At the r2SCAN level, Be₂Nb (P6₃/mmc) shows a magnetic moment of 0.00 μB per atom. According to r2SCAN+rVV10, Ho₂SeS₂ (C2) (remark: 4f moments left out) has a magnetic moment of 0.00 μB per atom.